We ran LAK on substitutional copper on the nickel site (Cu(Ni)) in rammelsbergite (NiAs₂) (on 1 of 8 sublattice sites) (remark: doubtful: it includes the strain energy of another functional's geometry) and found that its substitution energy E_sub is 1.1 eV.